Calculated properties

amorphous Al2O3 surface bearing 7.2 OH groups per nm², inhibitor layer of hexanethiol (bound by HexSH + OH* → C6H13S* + H2O), 0.9 molecules per nm² in a 1.11 nm² surface cell by r2SCAN+rVV10 (remark: one patch of a glass that a learned potential made; the slab has a lower form) -> fraction of surface area covered by the molecules' vdW spheres 0.39, maximum opening diameter 5.8 angstrom, mean molecular height above the surface, measured to the topmost atom 2.9 angstrom
Re (P63/mmc), P on Re's site at the I2 stacking fault on (0001) by DFT (r2SCAN) (remark: this method missed its lab check; the reference site may not be converged) -> change in fault energy per 1% of sites, estimated for a dilute random solid solution 36.7 mJ/m²
bare TiN(100), reaction SiPh(OMe)3 → SiPh(OMe)2* + OMe* (SiPh(OMe)3 = trimethoxy(phenyl)silane), 1.16 nm² cell by RPBE//r2SCAN+rVV10 (remark: not checked against measurements) -> reaction energy to the adsorbed products, relative to the separated reactants 0.89 eV
elementary step CH3CHCH2* + O* → CH2CHCH2* + OH* on Cu(111) by harmonic transition-state theory on r2SCAN+rVV10//rev-vdW-DF2 (remark: the same calculation in rev-vdW-DF2 missed its lab check on barriers; a lower minimum lies just before the saddle) -> log10 of the forward rate constant in site⁻¹ s⁻¹ at 200 °C and unit coverages 8.4, log10 of the forward rate constant in site⁻¹ s⁻¹ at 300 °C and unit coverages 9.1, log10 of the forward rate constant in site⁻¹ s⁻¹ at 400 °C and unit coverages 9.6
amorphous fluorinated silicon oxide (SiOF) with 7 at.% fluorine (simulation cell Si36F8O68), one NO molecule, one supercell's bottleneck, ring window of 11 Si + 11 O atoms, centered 2.02 Å from the nearest atom of the guest-free host, minimum contact distance d(O–F) = 2.61 Å by rev-vdW-DF2 on r2SCAN+rVV10 geometries (remark: not checked against measurements; the glass is a bond-switching model; the search can miss sites where the gas takes an electron or reacts) -> E_a for permeation (highest transition state on the easiest route through the glass vs. the free gas) 0.42 eV, migration barrier from the lowest-energy site to the highest saddle point on the most favorable path through the glass 0.69 eV
polar orthorhombic (Pca21) HfO2 with Zr on 50% of the cation sites, with the dopants filling adjacent cation planes in turn, normal to the polar phase's c axis, stress-free, Hf16Zr16O64 cell, single domain, axis 1 the long one and 3 along the polarization as counted from fluorite by DFT-PBEsol (remark: not checked against measurements) -> piezoelectric stress coefficient e33 -1.44 C m⁻², piezoelectric stress coefficient e31 -1.54 C m⁻², piezoelectric stress coefficient e32 -1.58 C m⁻², piezoelectric stress coefficient e15 -0.24 C m⁻², piezoelectric stress coefficient e24 0.74 C m⁻²
cubic cadmium sulfide (F-43m), nickel-for-cadmium substitution (Ni_Cd) by DFT (r2SCAN) -> distance between Ni and its nearest neighbor S in the 0 charge state 2.32 angstrom, Ni off-site displacement, q = 0 0.09 angstrom
reaction Rh(CH3CH(CH2)CH3)(CO)2* → Rh(CH3C(CH2)CH3)(CO)2* + H* on Al/Rh-terminated RhAl(110) by rev-vdW-DF2 (remark: this method puts whole depositions too far uphill) -> energy of reaction with all species adsorbed separately -0.82 eV
amorphous In-Ga-Zn oxide (In:Ga:Zn = 1:3:6), In atom (bonded to 5 O at 2.05 to 2.35 Å), defect-free, quenched sample 1 by DFT (r2SCAN) (remark: such values missed their lab check, which had only other elements; a learned potential made the glass) -> ¹¹⁵In C_Q 240 MHz, asymmetry parameter of the nuclear quadrupole interaction 0.42
amorphous TiO2 with 4.1 OH per nm², reaction Ru(tmm)(CO)3 → Ru(tmm)(CO)2* + CO (Ru(tmm)(CO)3 = tricarbonyl(trimethylenemethane)ruthenium) at a full inhibitor layer of butylphosphonic acid (bound by BuPO3H2 + OH* → PC4H10O3* + H2O; 3.4 per nm²), 1.46 nm² cell, gas at 10 Pa by transition-state theory on optB88-vdW//r2SCAN+rVV10 (remark: not checked against measurements; one patch of a glass that a learned potential made; with estimated vibrations) -> log₁₀ of the net reaction rate per surface site (s⁻¹) at 150 °C, side reactions ignored -18.1, log₁₀ of the net reaction rate per surface site (s⁻¹) at 250 °C, side reactions ignored -14.8, log₁₀ of the net reaction rate per surface site (s⁻¹) at 350 °C, side reactions ignored -12.6
pristine Mo(110), reaction MoO2Br2 → MoO2Br* + Br* at a full inhibitor layer of acetic acid (bound by AcOH → C2H3O* + O* + ½ H2; 3.9 per nm²), 1.54 nm² supercell, gas pressure 10 Pa by transition-state theory on rev-vdW-DF2//r2SCAN+rVV10 (remark: not checked against measurements; an unconfirmed saddle; the product can fall back, so it assumes a further step that takes 1 s; with estimated vibrations) -> log₁₀ of the net reaction rate per surface site (s⁻¹) at 250 °C, side reactions ignored 1.6, log₁₀ of the net reaction rate per surface site (s⁻¹) at 400 °C, side reactions ignored -0.9, log₁₀ of the net reaction rate per surface site (s⁻¹) at 550 °C, side reactions ignored -3.3
Li-Cd-Sn compound Li2CdSn (Fm-3m), at the r2SCAN equilibrium geometry by r2SCAN + Boltzmann transport with a constant mean free path (remark: not checked against measurements; the lattice has imaginary phonons at 295 K in one or more functionals) -> three-axis average of the transverse orbital MR at a field-mean free path product of 100 T nm 1.5 %, three-axis average of the transverse orbital MR at a field-mean free path product of 1000 T nm 38 %, longitudinal orbital MR (three-axis average, field × mean free path = 100 T nm) 1.1 %, longitudinal orbital MR (three-axis average, field × mean free path = 1000 T nm) 16 %
gaseous SiMe3(NEt2), name: (diethylamino)trimethylsilane by binary-encounter-Bethe (BEB) theory on Hartree-Fock orbitals with an ωB97M-V threshold (remark: not checked against measurements) -> σ_max (total electron-impact ionization) 24.8 Å², electron kinetic energy at the ionisation cross-section peak (E_peak) 74 eV
monoclinic zirconia (P2_1/c), magnesium-for-zirconium substitution (Mg_Zr), charge -1, spin 1/2, about C1 symmetry, nucleus: O with 2 Zr at 1.97 to 2.09 Å and 1 Mg at 2.02 Å, 2.81 Å from the atom with the most spin by DD-PBE0 on HSE06 geometries (remark: this charge is never the stable one) -> ¹⁷O Fermi contact term -3.50 MHz, ¹⁷O dipolar hyperfine coupling T (A∥ = a_iso + 2T) -3.24 MHz, ¹⁷O quadrupolar coupling constant C_Q 0.80 MHz, Voronoi spin population of the atom 0.017 electrons
slab model of the orthorhombic Pca21 Hf0.5Zr0.5O2 (101) surface (free-standing, 8 cation layers), polar axis: c, ordering: alternate Hf and Zr planes, adsorbate loading per face: 1 H2O per 37 Å² by r2SCAN+rVV10 (remark: not checked against measurements; it may have no barrier to the lower form; only metastable) -> cation Bader charge averaged over cation layer 1 (layer 1 at the positive polar face) 2.63 e, cation Bader charge averaged over cation layer 2 (layer 1 at the positive polar face) 2.66 e, cation Bader charge averaged over cation layer 3 (layer 1 at the positive polar face) 2.67 e, cation Bader charge averaged over cation layer 4 (layer 1 at the positive polar face) 2.67 e, cation Bader charge averaged over cation layer 5 (layer 1 at the positive polar face) 2.67 e, cation Bader charge averaged over cation layer 6 (layer 1 at the positive polar face) 2.68 e
cyclo[CCCHCHCHCH]* + * → cyclo[CCCCHCHCH]* + H* over Ir(111) by rev-vdW-DF2 (remark: this method missed its lab check) -> activation energy from the adsorbed reactant 1.10 eV
polar orthorhombic (Pca21) HfO2 with La on 6.25% of the cation sites and W on 3.12% of the cation sites, stress-free, one quasi-random Hf29La2WO64 cell, lowest unconstrained path found for polarization reversal in 32 formula units by DFT-PBEsol (remark: not checked against measurements) -> switching barrier E_b 36.8 meV per formula unit
single-silanol-terminated (101) surface of α-cristobalite SiO2 with a hydroxyl density of 4.9 nm⁻², etch step (*O)3SnF + HF(g) → (*O)2SnF2···*OH (HF adding across the Sn-O back bond; Sn in place of the reacting Si atom), simulation box with 1.63 nm² in-plane area by r2SCAN+rVV10 (remark: charges from the smooth valence density) -> net Bader charge on the Sn atom involved in the reaction at the transition state 2.62 e, net Bader charge on the O atom involved in the reaction at the transition state -1.44 e, net Bader charge on the F atom involved in the reaction at the transition state -0.73 e, net Bader charge on the H atom involved in the reaction at the transition state 0.70 e
Ti-doped monoclinic ZrO2 (P21/c) with 6.25% of cation sites substituted, film constrained in plane to the (001) net of the polar phase, biaxially strained by +3%, own lowest-energy orientation, alloy modeled by one Zr30Ti2O64 SQS by HSE06 on r2SCAN+rVV10 geometries (remark: not checked against measurements) -> energy above the polar Pca2_1 film -112.3 meV per formula unit
gas-phase reaction Si(CH3)3(NHSi(CH3)3) + Si(OH)(OSiH3)3 → Si(OH)(CH3)3 + Si(CH3)3(NHSi(OSiH3)3), second reactant: a molecular model of a lone silanol; surface modeled: silica by transition-state theory with Eckart tunneling on ωB97M-V//ωB97X-D3(BJ) (remark: not checked against measurements) -> log10 of the bimolecular rate constant in cm³/(molecule·s) at 100 °C (high-pressure limit) -32.7, log10 of the bimolecular rate constant in cm³/(molecule·s) at 200 °C (high-pressure limit) -30.0, log10 of the bimolecular rate constant in cm³/(molecule·s) at 300 °C (high-pressure limit) -28.1, log10 of the bimolecular rate constant in cm³/(molecule·s) at 400 °C (high-pressure limit) -26.8
shorted MFM stack of IrAl(110)/o-Hf0.5Zr0.5O2(001) (Pca21)/IrAl(110), 8 cation planes thick, ordered alloy, CsCl-type IrAl strained to fit the film, abrupt single-domain model, polarization counted from cubic fluorite, polarized from bottom to top, with one O vacancy in the outermost layer at the top interface, one per 79 Å², neutral cell, planes counted from the interface that the polarization points away from by r2SCAN+rVV10 (remark: not checked against measurements) -> Fermi-level-referenced band shift from the defect at cation plane 7 -0.19 eV, Fermi-level-referenced band shift from the defect at cation plane 8 -0.12 eV
Re-Be compound ReBe2 (P6_3/mmc) by DFT-PBEsol (remark: not checked against measurements) -> electron-phonon coupling strength λ 0.447, λ_tr along the a axis 0.442, c-axis transport electron–phonon coupling constant 0.451, logarithmic average phonon frequency ω_log 25.2 meV
pristine Ru(0001), HfCl4 adsorbed on a full inhibitor layer of HCOOH (bound by HCOOH → CHO2* + ½ H2; 7.6 per nm²), 1.57 nm² of surface per supercell by transition-state theory on optB88-vdW//r2SCAN+rVV10 (remark: not checked against measurements; with estimated vibrations) -> Arrhenius desorption activation energy of the intact molecule at 250 °C 0.80 eV, log10(k_des/s⁻¹) for molecular desorption at 150 °C 8.1, log10(k_des/s⁻¹) for molecular desorption at 250 °C 9.9, log10(k_des/s⁻¹) for molecular desorption at 350 °C 11.1
amorphous InGaZnO4 generated with a cooling rate of 270 K/ps, O atom (bonded to 4 In; 3.77 Å from the defect) at interstitial H (charge -1; as H on metal; nearest metals In at 1.8 Å, In at 1.9 Å, In at 2.6 Å, Zn at 3.2 Å and In at 3.6 Å) by DFT (r2SCAN) (remark: not checked against measurements; a learned potential made the glass; usually not the lowest form at this charge; without the cell's charged background, about 0.2 eV higher per unit of positive charge; with the core hole its sign may differ) -> ΔE_B(O 1s, initial state) with respect to the pristine-film O average -0.35 eV, change in the atom's initial-state O 1s binding energy on introducing the defect -0.10 eV
amorphous In-Ga oxide (In:Ga = 3:1), Ga atom (with a share of the trapped electrons; neighbours O at 1.88, 1.90 and 1.93 Å; nearest metal In at 2.69 Å; 1.7 Å from the defect) at an O vacancy holding one H (charge -1; as H on metal; the missing O was bonded to 1 In and 2 Ga; nearest metals Ga at 1.7 Å, Ga at 1.9 Å, In at 2.0 Å, In at 3.2 Å and Ga at 3.2 Å) by DFT (r2SCAN) (remark: not checked against measurements; a learned potential made the glass; it may ionize in a larger cell; metals trap two of the electrons, and in HSE06 such forms are almost never as stable as charge +1; without the cell's charged background, about 0.2 eV higher per unit of positive charge; with the core hole its sign may differ) -> ΔE_B(Ga 1s, initial state) with respect to the pristine-film Ga average -0.09 eV, change in the atom's initial-state Ga 1s binding energy on introducing the defect -0.10 eV
wurtzite InN (P63mc), O on N's site by DD-RSH-CAM + a hydrogenic model with r2SCAN's band mass (remark: an unsure finite-size correction; this method missed its lab check) -> transition level ε(+/0) measured from the VBM 0.68 eV, transition level ε(+/0) measured down from the CBM 0.00 eV
an O vacancy near the interface of HfO2/SiO2 on Si0.75Ge0.25(001) strained to Si, 0.3 Å into the Si0.75Ge0.25 from interface 1, the upper (001) face of Si0.75Ge0.25 against SiO2, total charge 0, reaction: Si-Si + NH3 → Si-NH2 + H-Si by DFT (r2SCAN) (remark: one path at one site in one model; only H's modes are counted; not checked against measurements) -> ΔZPE of the forward barrier for H -0.197 eV, ZPE correction to the forward barrier (D) -0.139 eV, zero-point shift of the backward barrier, protium -0.060 eV, zero-point energy correction to the reverse barrier for deuterium -0.043 eV, reaction-energy shift from zero-point motion for ¹H -0.136 eV, ZPE correction to ΔE_rxn with D in place of H -0.096 eV
gas-phase dissociative electron attachment e⁻ + ZnEt(NiPr2) → ZnEt⁻ + NiPr2 by r2SCAN-D4//ωB97X-D3(BJ) (remark: not checked against measurements) -> 0 K thermochemical threshold energy 2.18 eV
appearance of Br⁺ from gaseous FeBr(CO)2 under electron impact (co-products: Fe(CO)2 + 2 e⁻) by r2SCAN-D4//ωB97X-D3(BJ) (remark: not checked against measurements; the double hybrid and the other functionals disagree; a ground state's spin is unsure) -> 0 K thermochemical threshold energy 15.65 eV
ZnO (space group P6_3mc) doped with 5.9×10²⁰ cm⁻³ of Ge replacing 1.39% of the Zn atoms, periodic dopants in charge state q = 0, undoped lattice parameters from r2SCAN, w/o SOC by DFT (r2SCAN) (remark: not checked against measurements) -> no. of mobile electrons per dopant atom 2
amorphous form of Al60Ti40, NM calculation, pair cutoffs r_i + r_j + 0.45 Å from covalent radii by DFT (r2SCAN) (remark: a learned potential made the glass) -> average first-shell coordination of Al by Al 3.84, average number of Ti atoms in the first coordination shell of Al 5.49, average number of Al atoms in the first coordination shell of Ti 8.24, average first-shell coordination of Ti by Ti 4.68
sinoite (disilicon dinitride oxide), nitrogen–oxygen complex (N_O–O_N), charge 0, atom: O with 3 Si at 1.73 to 1.91 Å, part of the defect by DFT (r2SCAN) -> ground-state q_Bader(O) -1.68 e, change in O Bader charge relative to the perfect crystal -0.04 e